First-principles data

Calculations on a Si atom (bonded to 3 O at 1.62 to 2.17 Å and 1 H at 1.64 Å; bonded to the added H; 0.2 Å into the amorphous SiO2 from the interface) at an O vacancy with added 2 H (charge -2; 0.1 Å into the amorphous SiO2 from the interface) in a stack of o-Hf0.5Zr0.5O2(100)/a-SiO2 heterostructure with HSE06 hybrid DFT (remark: one small model of the interface; the alloy is an ordered stand-in) yield an intrinsic-atomic-orbital (IAO) charge of Si (ground state) of 0.99 e. Calculations on an ordered monolayer of the phosphonic acid C12H27O3P (R-PO(OH)2 → RPO3H* + ½ H2, R = dodecyl) on uncoated NiAl(110) substrate with r2SCAN+rVV10 on rev-vdW-DF2 geometries (remark: not checked against measurements; a small difference, which magnifies errors) yield a reaction energy per added molecule (on going from 3.46 to 4.33 per nm², negative if favourable) of -3.8 eV. Calculations on a substitutional Mg atom in diamond (carbon) (neutral, 2 unpaired electrons) with r2SCAN meta-GGA (remark: rough, as its spin state depends on the k-points) yield a displacement of Mg from the lattice site of 0.02 Å. With LAK on r2SCAN geometries, we obtain for an O atom (bonded to 2 Ga and 1 Zn at 1.85 to 1.91 Å) in amorphous gallium zinc oxide with an atomic Ga:Zn ratio of 2:1 (defect-free, quenched sample 6) (remark: such values missed their lab check; a learned potential made the glass) a quadrupole coupling C_Q of ¹⁷O of 5.14 MHz. With r2SCAN ΔSCF on r2SCAN+rVV10 geometries, we obtain for an O atom (bonded to C and Hf, and to Al of the surface) of intact adsorbed Hf(MeCp)2Me(OMe) on OH-terminated amorphous Al2O3 (7.2 OH nm⁻²) (coverage 0.45 per nm²) (remark: its lab check passed, but had no case like this; one small patch, and a learned potential made the glass; the surface is metastable, as it has a lower form; a bond of the surface opens) a core-level O 1s binding energy (from the vacuum level of the adsorbate-free surface, calibrated to one measured line) of 536.74 eV, a core-level O 1s binding-energy shift (relative to the substrate's own line) of 0.71 eV, an initial-state part of the O 1s shift (relative to the substrate's own line) of 0.52 eV and a final-state (screening) part of the O 1s shift (relative to the substrate's own line) of 0.19 eV. Calculations on an O atom (neighbours Ga at 1.84 Å (which has 4 O), Zn at 1.97 Å (4 O), In at 2.08 Å (3 O); 2.93 Å from the defect) at an O vacancy with one H 3.5 Å away (charge -1; as H on metal; the missing O was bonded to 1 In and 3 Zn; the metals nearest to the vacant site are In at 1.6 Å, In at 1.8 Å, Zn at 2.0 Å, Zn at 3.6 Å and In at 3.9 Å) in amorphous InGaZnO4 cooled from the melt at 270 K/ps with r2SCAN ΔSCF (remark: not checked against measurements; a learned potential made the glass; metals trap two of the electrons, and in HSE06 such forms are almost never as stable as charge +1; includes a lasting rearrangement of the glass; without the cell's charged background, about 0.2 eV higher per unit of positive charge) yield a core-level O 1s binding-energy shift (relative to its element's mean in the defect-free film) of 0.64 eV. With r2SCAN+rVV10, we obtain for the etch step *ZnF + *O + HF(g) + HF(g) → *ZnF-F + *O-H + HF(g), where F is shared with Zn and Zn (HF splitting its H-F bond over ZnF and O, with a second HF as the proton's relay) on fluorinated wurtzite ZnO(10-10) with 11.9 F per nm² (at a site with one Zn that starts bonded to O at 1.88, O at 1.93, O at 1.99 and F at 2.05 Å, 1.34 nm² cell) (remark: the surface is metastable, as it has a lower form) a change in the cell's outward dipole (after the step, with any gaseous product gone, from the surface before the step) of 0.16 e Å. Calculations on a substrate-free layer, 3.1 nm thick, parallel to the (0001) plane of Al3Pd2 (P-3m1) (30 atomic layers, both faces Al-terminated and cut 1.02 Å above the next Pd layer) with RPBE on rescaled r2SCAN geometries (remark: not checked against measurements) yield an excess energy over the bulk crystal (0 K) of 0.087 eV/atom and an excess energy per nominal surface area (0 K) of 1.32 J/m².